cubic F2Hg, at 1.5 GPa by PBE+SOC → conduction-band effective mass 0.28 m₀
3R-AgInO2, +1% biaxial strain in the (0001) plane by SCAN → conduction-band effective mass 0.32 m₀
cubic perovskite CsHgF3 [Pm-3m] by DFT-PBEsol → conduction-band effective mass 0.31 m₀
GaN3ScY [P3m1, trigonal], on the lattice of ScInGaN3 by DFT (LDA) → conduction-band effective mass 0.34 m₀